Calculated properties

compound; case; theory; remark; strongest-binding-site segregation energy, relative to the most stable site in bulk Ru (negative if bound) [eV]
P at the (11-23)[1-100] symmetric tilt boundary in hexagonal close-packed Ru; 1.21 solute atoms per nm²; RPBE; the same calculation in r2SCAN missed its lab check; -1.61